DFT results

scandium at the Σ5 (210)[001] symmetric tilt grain boundary in fcc copper, on a Cu site at a distance of 1.1 Å from the grain boundary plane, 1 solute atom per 0.86 nm² of boundary by DFT (r2SCAN) (remark: this method missed its lab check) → segregation energy from a substitutional site in bulk Cu (negative if bound) -0.18 eV